Hf3NbC2N2 [R3m] | SCAN+rVV10 (remark: doubtful: it includes the strain energy of another functional's geometry) | formation energy: -1.45 eV/atom
rhombohedral MoFeIrPb [R3m] | DFT-r2SCAN (remark: doubtful) | formation energy: 0.46 eV/atom
hexagonal Zr5Sn4 [P63/mcm] | PET-MAD-S 1.6 (machine-learned potential) | formation energy: -0.66 eV/atom
HfTiS2Se2 [P2/m] | r2SCAN+rVV10 (remark: doubtful: it includes the strain energy of another functional's geometry) | formation energy: -1.57 eV/atom
CCl3F [Pnma] | r2SCAN+D3(BJ)+SOC | formation energy: -0.72 eV/atom
orthorhombic Ga4Al3P3As4 [Imm2] | DFT-PBEsol | formation energy: -0.40 eV/atom
Nb2AgTe4 [P3m1] | vdW-DF3-opt2 | formation energy: -0.31 eV/atom
Zr4Pt7Ge6 [Im-3m] | PET-OMAD-S (machine-learned potential) | formation energy: -0.79 eV/atom
monoclinic Cd3PCl3 [Pm] | DFT-r2SCAN | formation energy: -0.91 eV/atom
orthorhombic V5AlC2 [Immm] | r2SCAN+rVV10 (remark: doubtful: it includes the strain energy of another functional's geometry) | formation energy: -0.47 eV/atom
triclinic HfTiTe4 [P-1] | rVV10 | formation energy: -0.69 eV/atom
tetragonal InSbTe2 [P4/mmm] | GAM | formation energy: -0.01 eV/atom
tetragonal Ti2Fe2Rh2GaAl [P-4m2] | AM05 (remark: doubtful: it includes the strain energy of another functional's geometry) | formation energy: -0.74 eV/atom
tetragonal Ag6CdAl [P4/mmm] | PET-OMat-S (machine-learned potential) | formation energy: -0.06 eV/atom
monoclinic AlTa2W8 [C2/m] | DFT-PBEsol | formation energy: -0.01 eV/atom
tetragonal CuInOTe [P4/nmm] | DFT-r2SCAN | formation energy: -0.70 eV/atom
tetragonal FeRhPt [P4/nmm] | SCAN+rVV10 (remark: doubtful: it includes the strain energy of another functional's geometry) | formation energy: -0.23 eV/atom
hexagonal Mg4Pd2GaAl [P-62m] | DFT-PBEsol | formation energy: -0.51 eV/atom
PdGe [P63/mmc] | optB88-vdW | formation energy: -0.30 eV/atom
tetragonal Ca4AgO5 [I4/m] | DFT-PBEsol | formation energy: -2.46 eV/atom
trigonal Cu2TiN2 [P-3m1] | DFT-PBEsol | formation energy: -0.45 eV/atom
orthorhombic MnFe3PtCo [Pmm2] | RPA@PBEsol (remark: doubtful: it includes the strain energy of another functional's geometry) | formation energy: -0.03 eV/atom
Pt2CuZn [Fm-3m] | PET-OMAD-S (machine-learned potential) | formation energy: -0.35 eV/atom
A15 V3Sn [Pm-3n] | DFT-r2SCAN | formation energy: -0.11 eV/atom [measured: formation enthalpy -66.9 kJ/mol (cubic, 298 K)]